When TiTaSiGe (Pmmm) (-1% biaxial strain in the (001) plane) is calculated with PBEsol, the density of states within about 0.2 eV of the Fermi energy is 0.471 states/eV per atom, the strain energy is 2.088 meV atom⁻¹ and the mean biaxial stress (tension positive) is -2.055 GPa.
We ran SCAN on D023 ZrAl3 (I4/mmm) (at 2.5 GPa) and found that its density of states within about 0.2 eV of the Fermi energy is 0.253 states/eV per atom.
When CoNiPtW (Pmmm, no. 47) is calculated with PBEsol, the density of states within about 0.2 eV of the Fermi energy is 1.317 states/eV per atom.
We ran PBEsol on L12 Fe3Ga (Pm-3m) (remark: doubtful) and found that its density of states within about 0.2 eV of the Fermi energy is 0.521 states/eV per atom and its spin polarization near EF is -10.50 %.